Computed values

According to r²SCAN, Mg2MoRu (P4mm) has a spectral position of the reflectivity minimum of 650 nm and a dip reflectance of 50 %.
According to r²SCAN+rVV10, Fr2NaYbI6 (Fm-3m) has an average Bader volume per Fr atom of 47.9 Å3, an average Bader volume per Na atom of 9.3 Å3, an average Bader volume per Yb atom of 15.7 Å3 and an average Bader volume per I atom of 53.2 Å3.
At the r²SCAN+rVV10 level, KI2Br6 (C2/c) shows a number of 3p electrons per potassium atom in filled states of 6.0, a potassium 3p band centre (filled states only, Fermi level at zero) of -13.14 eV, a number of 5p electrons per iodine atom in filled states of 4.5, an iodine 5p band centre (filled states only, Fermi level at zero) of -3.08 eV, a number of 4p electrons per bromine atom in filled states of 5.3 and a bromine 4p band centre (filled states only, Fermi level at zero) of -2.19 eV.
At the r²SCAN shifted to the HSE06 gap level, kusachiite (copper bismuth oxide) shows an index of refraction at 589 nm for light polarized perpendicular to the c-axis of 2.38 and a refractive index n$_{c}$ at 589 nm of 2.29.